Calculated properties

Hf5Pd (#65), [100] axis strained uniaxially by +0.5% by r2SCAN meta-GGA → a-axis length 4.928 angstrom, b-axis length 15.15 angstrom, c-axis length 3.322 angstrom, ρ 13.38 g/cm^3, mean nearest-neighbour (NN) spacing 2.892 angstrom, shortest Pd–neighbor distance in the first coordination shell 2.784 angstrom